hexagonal pentatitanium trisilicide in P6₃/mcm, #193, H bound to the Si vacancy, H next to 3 Ti by r2SCAN+rVV10 on rescaled r2SCAN geometries (remark: not checked against measurements) -> vacancy trapping energy of interstitial hydrogen neglecting zero-point energy (positive when trapping is favorable) 0.40 eV, zero-point-corrected vacancy binding energy E_bind of interstitial H (ZPE from r2SCAN, positive when binding is favorable) 0.34 eV